Computed values

MgMo5S8 [F-43m] by DFT-HSE06 → volume 18.2 Å³ per atom
D019 GaFe₃, spins parallel by PBEsol+SOC → density of states within about 0.2 eV of the Fermi level 0.776 states/eV per atom, largest spin moment on one atom 2.131 μB, largest orbital moment on one atom, in size 0.051 μB [lab value: GaFe3 (Fm-3m): ordered moment 2.18 μB (for Fe, 298 K, site D)]
Fe2Al3Sn [Fd-3m] by SevenNet-l3i5 (machine-learned potential) → volume 15.2 Å³ per atom
cubic Zn₂AgZr [Fm3̄m] by DFT-PBEsol (remark: without LO-TO splitting) → highest zone-center phonon frequency 215 cm⁻¹
RhNiAl2 [Fm-3m] by DFT-r2SCAN → bulk modulus 193 GPa
cubic Pd₂La₂O₇ [Fd3̄m] by DFT-PBEsol → bulk modulus 179 GPa
cubic PtHf₃ [Pm3̄n] by r2SCAN-L → formation energy -0.49 eV per atom
Y2Cu4As5 [I4/mmm], +0.8% uniaxial strain along [110] by DFT-HSE06 → calculated band gap 0.00 eV
triclinic HgAgKS₂ [P1̄] by DFT-HSE06 → calculated band gap 1.31 eV
PbSi5Se8 [C2/m] by rVV10 → density of states within about 0.4 eV of the Fermi level 0.328 states/eV per atom
SbCl5 [P21/c], at 3 GPa by r2SCAN+D3(BJ) (remark: without LO-TO splitting) → highest zone-center phonon frequency 402 cm⁻¹
orthorhombic TiCu₂BaS₄ [I222], at 3 GPa by evGW@r2SCAN → calculated band gap 1.93 eV
orthorhombic Fe₁₃Ba₂O₂₂ [Cmce] by DFT-PBEsol (remark: doubtful) → formation energy -1.49 eV per atom
Ge2TiSe2Te2 [C2/m] by mBEEF (remark: doubtful: the cell's symmetry or starting geometry may have kept it from a lower structure) → density of states within about 0.2 eV of the Fermi level 0.267 states/eV per atom
tetragonal AlFeGe [I4mm] by DFT-PBEsol → longitudinal speed of sound in a polycrystal 6.309 km/s, transverse speed of sound in a polycrystal 3.569 km/s, elastic Debye temperature 504.3 K
tetragonal Pt₅Y₂Si₂ [P4/mmm] by PET-OMat-S (machine-learned potential) → formation energy -1.10 eV per atom
Al2Te3 [I41md] by SG4 → volume 34.2 Å³ per atom
orthorhombic In₂Au₃Pd₃ [Pmmm], -1.5% uniaxial strain along [001] by DFT-r2SCAN → volume 17.1 Å³ per atom
cubic AlCoRhMn [F4̄3m] by HSE12s (remark: doubtful) → shear modulus (Hill average) 59.50 GPa, Young's modulus (Hill average) 154.5 GPa, elastic constant C11 175.7 GPa, elastic constant C12 103.3 GPa, elastic constant C44 83.07 GPa, Poisson's ratio (Hill average) 0.298
orthorhombic Mo₃CAs [Cmcm] by N12 → density of states within about 0.2 eV of the Fermi level 0.734 states/eV per atom
trigonal InBP₂ [P3m1], +0.75% biaxial strain in the (0001) plane by DFT-r2SCAN → density of states within about 0.2 eV of the Fermi level 0.083 states/eV per atom, energy relative to the unstrained cell 0.919 meV/atom, mean in-plane stress, positive in tension 1.279 GPa
trigonal Ir₂PdSi₂ [P3̄m1] by PET-OMat-S (machine-learned potential) → formation energy -0.57 eV per atom
cubic OsMoTa₂ [Fm3̄m] by MACE-MPA-0 (machine-learned potential) → volume 16.4 Å³ per atom
Mn3Pt5 [P2/m], +1% biaxial strain in the (001) plane, other dimensions held by PBEsol+DMFT → calculated band gap 0.00 eV
hexagonal W₃NbS₄Se₄ [P6̄m2], -3% biaxial strain in the (0001) plane, other dimensions held by r2SCAN+D3(BJ) → mean distance to the nearest neighbour 2.454 Å, shortest distance from Nb to its first shell of neighbours 2.545 Å, longest distance from Nb to its first shell of neighbours 2.545 Å
hexagonal CsGeSb [P6₃mc] by DFT-r2SCAN → density 4.944 g/cm³, mean distance to the nearest neighbour 3.084 Å, lattice constant a 4.249 Å, lattice constant c 14.06 Å, mean distance from the Ge site to its 3 nearest neighbours 2.765 Å
monoclinic SrN₆ [P2₁/m], +1.5% uniaxial strain along [100], other dimensions held by DFT-PBEsol → median energy of the optical transitions 5.679 eV, energy relative to the unstrained cell 0.508 meV/atom, uniaxial stress, positive in tension 1.131 GPa
Rb3K2LiBi2 [R-3m] by DD-RSH-CAM → calculated band gap 0.81 eV
trigonal Zn₅CdSe₄Te₂ [P31m], -0.8% biaxial strain in the (0001) plane by GLLB-SC → mean electron effective mass 0.11 electron masses
tetragonal Al₈Ti [I4/mmm] by EAM (force field) → lowest optical phonon at the zone centre (negative if imaginary) 128.5 cm⁻¹
monoclinic Ag₅Sc [C2/m] by DFT-HSE06 → elastic Debye temperature 226.7 K
cubic Mn₈N [Fm3̄m] by DFT-PBEsol (remark: doubtful) → elastic constant C44 183.4 GPa, largest spin moment on one atom 2.060 μB, Poisson's ratio (Hill average) 0.257, longitudinal speed of sound in a polycrystal 7.069 km/s, transverse speed of sound in a polycrystal 4.043 km/s, elastic Debye temperature 619.0 K